First-principles data

- zircon-type scandium orthovanadate: r2SCAN+rVV10 net magnetization 0.00 μB per atom
- HfNi4Pt (space group F-43m): DFT (r2SCAN) net magnetization 0.21 μB per atom
- Ca7Ta16PoO48 (space group Fmm2): HSEsol net magnetization 0.00 μB per atom
- LiCuI2 (space group I-42d): HSE06+D3 net magnetization 0.00 μB per atom
- Cd2(SH)SBr (space group P2_1/m): r2SCAN+rVV10 net magnetization 0.00 μB per atom
- CdSnF6 (space group Pn-3): r2SCAN+rVV10 net magnetization 0.00 μB per atom
- PbIn2Te4 (space group R-3m): HSE06+D3 net magnetization 0.00 μB per atom
- BaMgBeAl2N4 (space group I4/m): DFT (r2SCAN) net magnetization 0.00 μB per atom
- YbGa7Al7SiAs16 (space group C2): hybrid DFT (HSE06) net magnetization 0.00 μB per atom
- Ba8ScHf3Ta4O24 (space group Pm-3m): DFT (r2SCAN) net magnetization 0.00 μB per atom
- Y3Pt5Se (space group Pmmn): DFT (r2SCAN) net magnetization 0.00 μB per atom
- Mo3(P2O7)2 (space group P-1): r2SCAN+U net magnetization 0.00 μB per atom
- Zr7W2Ge2C8 (space group P63/mmc): DFT (r2SCAN) net magnetization 0.00 μB per atom
- Sn5Sb6 (space group R-3m): DFT (PBEsol) net magnetization 0.00 μB per atom
- Ca3ZnO4 (space group I-43m): DFT (r2SCAN) net magnetization 0.00 μB per atom
- Gd8MnTa7O32 (space group C2): DFT (r2SCAN) (remark: the magnetic order is undecided) net magnetization 0.04 μB per atom
- Sc3Ru4Al12 (space group P6_3/mmc): DFT (r2SCAN) net magnetization 0.03 μB per atom
- Pt3GaSi5 (space group Imm2): DFT (r2SCAN) net magnetization 0.00 μB per atom
- barium bismuth titanate (space group Cm): DFT (r2SCAN) net magnetization 0.00 μB per atom
- Sr4PdSe3 (space group Pm-3m): r2SCAN+rVV10 net magnetization 0.00 μB per atom
- Zr2O3(OH)2 (space group P2_1/c): DFT (r2SCAN) net magnetization 0.00 μB per atom
- YWMoO6 (space group Pna2_1): r2SCAN+U+rVV10 net magnetization 0.00 μB per atom
- Ti6Ni17Ge4Si3 (space group I4/mmm): DFT (r2SCAN) net magnetization 0.00 μB per atom
- InAlBr4 (space group Pnna): DFT (r2SCAN) net magnetization 0.00 μB per atom
- RbLiMg2Al2V4Si16O48 (space group P-1): DFT (r2SCAN) net magnetization 0.00 μB per atom
- Ca2GdO3 (space group P-3m1): DFT (r2SCAN) net magnetization 0.00 μB per atom
- SrGa2O4 (space group Pnma): DFT (r2SCAN) net magnetization 0.00 μB per atom
- Ba3HSi5B7O24 (space group P1): DFT (r2SCAN) net magnetization 0.00 μB per atom
- Sc9Hf8Co15 (space group Fm-3m): DFT (r2SCAN) net magnetization 0.28 μB per atom
- Ca4Cd2As2Te3 (space group P-3m1): r2SCAN+rVV10 net magnetization 0.00 μB per atom
- Y2AuAlO5 (space group P31m): DFT (r2SCAN) net magnetization 0.00 μB per atom
- RbAsS6 (space group Pmn2_1): r2SCAN+rVV10 net magnetization 0.00 μB per atom